Simulation summary

zinc cadmium tin oxide (ZnCdSn₄O₆) (Pm); DFT-r2SCAN; average of the 4 shortest interatomic distances from the Zn site 2.007 angstrom